Within r2SCAN+U+V, Rb2NiPdF6 (space group R3m) (element: Pd) is found to have an average Hubbard interaction ⟨U⟩ by the linear-response (LR) method at the r2SCAN level of 4.88 eV and an average intersite interaction V with the ligands from r2SCAN linear-response theory of 1.38 eV.

KOs2O5(OH) (space group C2) (element: Os) was studied in r2SCAN+U+V, where its average Hubbard interaction ⟨U⟩ by the linear-response (LR) method at the r2SCAN level equals 4.40 eV and its average intersite interaction V with the ligands from r2SCAN linear-response theory equals 1.22 eV.

Cs2AgHgCl6 (space group I4/mmm) (element: Ag) was studied in r2SCAN+U+V, where its average Hubbard interaction ⟨U⟩ by the linear-response (LR) method at the r2SCAN level equals 7.19 eV and its average intersite interaction V with the ligands from r2SCAN linear-response theory equals 0.74 eV.

KVO2 (space group Pna21) (element: V) was studied in r2SCAN+U+V, where its average Hubbard interaction ⟨U⟩ by the linear-response (LR) method at the r2SCAN level equals 5.74 eV and its average intersite interaction V with the ligands from r2SCAN linear-response theory equals 1.69 eV.

Mn2PN3 (space group Cmc2_1) (element: Mn) was studied in r2SCAN+U+V, where its average Hubbard interaction ⟨U⟩ by the linear-response (LR) method at the r2SCAN level equals 6.09 eV and its average intersite interaction V with the ligands from r2SCAN linear-response theory equals 0.73 eV.

CuMnF4 (space group P1) (element: Cu) was studied in r2SCAN+U+V, where its average Hubbard interaction ⟨U⟩ by the linear-response (LR) method at the r2SCAN level equals 6.30 eV and its average intersite interaction V with the ligands from r2SCAN linear-response theory equals 0.89 eV.

SrOs2O6 (space group R32) (element: Os) was studied in r2SCAN+U+V, where its average Hubbard interaction ⟨U⟩ by the linear-response (LR) method at the r2SCAN level equals 4.49 eV and its average intersite interaction V with the ligands from r2SCAN linear-response theory equals 1.37 eV.

K2MgCrF6 (space group P4/mmm) (element: Cr) was studied in r2SCAN+U+V, where its average Hubbard interaction ⟨U⟩ by the linear-response (LR) method at the r2SCAN level equals 6.14 eV and its average intersite interaction V with the ligands from r2SCAN linear-response theory equals 1.49 eV.